formula; space group; case; functional; remark; result
InAlO3; R32; +1.5% uniaxial strain along [0001]; optB88-vdW; doubtful; hole mass (harmonic mean over directions) 1.874 m_e
PbSnSSe; R3m; -; GGA-PBE; -; lowest optical phonon at the zone centre (negative if imaginary) 29.64 cm⁻¹
Ge2N8Si3Sn; #5; -; PBE0@PBE; -; calculated smallest direct gap 4.659 eV
Pt2SSe3; #164; P-3m1 configuration, 25% heteroatomic pairs; PBE+D3(BJ); -; density of states within about 0.4 eV of the Fermi level 0.234 states/eV per atom
CCrNTi; #8; -; GGA-PBE; -; energy of formation -0.8 eV/atom
GdTiGe; I4/mmm; -; GGA-PBEsol; -; calculated band gap 0.0 eV
NbMoN2; P3m1; -; MACE-MPA-0 (machine-learned potential); -; "shear modulus (Hill average) 21.40 GPa; Young's modulus (Hill average) 61.85 GPa; elastic constant C11 235.1 GPa; elastic constant C12 166.2 GPa; elastic constant C13 147.4 GPa; elastic constant C33 292.5 GPa"
Bi2O2Se; #139; -; HSE06@PBE; -; calculated band gap 1.1 eV